Calculated properties

[r2SCAN meta-GGA] trigonal VWFe4 intermetallic (P-3m1): E_f = 0.10 eV atom⁻¹
[r2SCAN+rVV10] orthorhombic calcium tin telluride (Ca2SnTe3) (Immm): first-neighbor distance r(Ca–Te) = 3.17 Å, first-neighbor distance r(Sn–Te) = 3.17 Å
[r2SCAN meta-GGA] monoclinic WNiPd4 intermetallic (C2/c): W 5d PDOS per atom integrated over occupied states = 4.8, band center ε_5d − EF of occupied W states = -3.16 eV, Ni 3d PDOS per atom integrated over occupied states = 8.8, band center ε_3d − EF of occupied Ni states = -1.57 eV, Pd 4d PDOS per atom integrated over occupied states = 9.2, band center ε_4d − EF of occupied Pd states = -3.46 eV
[r2SCAN meta-GGA] tetragonal VWRu intermetallic (P4/nmm): N_3d(EF) of V in states/(eV·V atom) = 0.52, N_5d(EF) of W in states/(eV·W atom) = 0.24, N_4d(EF) of Ru in states/(eV·Ru atom) = 0.78